Computed values

According to r²SCAN+rVV10, the (0 0 1) facet of KHgS in #12 (21.3 Å film) (remark: doubtful: it includes the strain energy of another functional's geometry) has a surface energy of 0.27 J/m2.
At the r²SCAN level, the (0 0 1) facet of FeNiSe4 in #14 (11.5 Å film) (remark: doubtful: it includes the strain energy of another functional's geometry) shows a surface energy of 0.51 J/m2.